HSE06 (relaxed in HSE06) run on interstitial H in amorphous In-Ga-Zn oxide (In:Ga:Zn = 1:1:4), mean over sites (remark: a learned potential made the glass; not checked against measurements; some of its traps are shallow in r2SCAN, and may ionise in a larger cell) finished: energy of a hydroxyl with two nearby trapped electrons relative to the hydride in charge state -1 = -0.46 eV
DFT (r2SCAN) run on H at an interstitial site in amorphous In-Zn oxide (In:Zn = 1:3 at. ratio), per-site values, averaged (remark: a learned potential made the glass; not checked against measurements; some of its traps are shallow in r2SCAN, and may ionise in a larger cell) finished: energy of a hydroxyl with two nearby trapped electrons relative to the hydride in charge state -1 = -0.13 eV
HSE06 (relaxed in HSE06) run on interstitial H in amorphous In-Ga-Zn oxide (In:Ga:Zn = 1:4:1), mean over sites (remark: a learned potential made the glass; not checked against measurements; some of its traps are shallow in r2SCAN, and may ionise in a larger cell) finished: energy of a hydroxyl with two nearby trapped electrons relative to the hydride in charge state -1 = -0.37 eV
DD-PBE0 run on H at an interstitial site in amorphous In-Ga oxide (In:Ga = 3:1 at. ratio), per-site values, averaged (remark: a learned potential made the glass; not checked against measurements; some of its traps are shallow in r2SCAN, and may ionise in a larger cell) finished: energy of a hydroxyl with two nearby trapped electrons relative to the hydride in charge state -1 = -0.51 eV